First-principles data

When a Cl atom (bonded to Hf of the surface) of reacted WCl6 (split into Cl5W (on Hf and O) and Cl (on Hf)) on surface-hydroxylated m-HfO₂(1̄11) (2.3 OH_t and 2.3 OH_br per nm²) (0.76 nm⁻² coverage) is calculated with PBEsol ΔSCF on r2SCAN+rVV10 geometries (remark: not checked against measurements; other products may be lower), the Cl 2p3/2 binding energy shift relative to Cl bonded to W in gas-phase WCl₆ is -2.87 eV.